First-principles data

PBEsol gives PtAs (P6₃/mmc) an electronic DOS in a window of about ±0.2 eV centered on the Fermi energy of 0.475 states/eV per atom and an average vF of 6.839 10⁵ m/s.
PBEsol gives the (0001) facet of Ag₃Zn₃In (P6₃/m) (11.6 Å thick film) an electronic DOS in a window of about ±0.2 eV centered on the Fermi energy of 0.276 states/eV per atom.